First-principles data

When CdZn3O4 [P-4m2] is calculated with DFT (PBEsol), the shear modulus (Hill average) is 30.80 GPa, the Young's modulus (Hill average) is 85.82 GPa, the elastic constant C11 is 192.4 GPa, the elastic constant C12 is 82.04 GPa and the elastic constant C13 is 124.2 GPa.

When La6InAgZn4 [No. 139] is calculated with MACE-MPA-0 (machine-learned potential), the bulk modulus is 45 GPa.

We ran MACE-MPA-0 (machine-learned potential) on Sr5Bi2O2 [No. 123] and found that its elastic constant C44 is 26.42 GPa, its Poisson's ratio (Hill average) is 0.261, its longitudinal speed of sound in a polycrystal is 3.686 km/s, its transverse speed of sound in a polycrystal is 2.096 km/s and its elastic Debye temperature is 224.8 K.

When MgTiAuCu [No. 216] is calculated with DFT (PBEsol), the lowest optical phonon at the zone centre (negative if imaginary) is 91.97 cm⁻¹, the electron-phonon coupling constant λ is 0.354 and the electrons' mean free path at 300 K is 4.867 nm.